First-principles data

When an N atom (bonded to 4 Ga at 1.91 to 2.00 Å; 2.4 Å from the defect's centre; 3.2 Å into the GaN from the interface at the N face (000-1) of GaN) at interstitial H (charge -1; 4.6 Å into the GaN from the interface at the N face (000-1) of GaN) in a stack of polar-oriented GaN with Si3N4 overlayers is calculated with HSE06 ΔSCF (remark: atoms' shifts narrowly missed their lab check; one small model of the interface), the N 1s binding energy shift referenced to the average in the interior of defect-free GaN is -0.72 eV.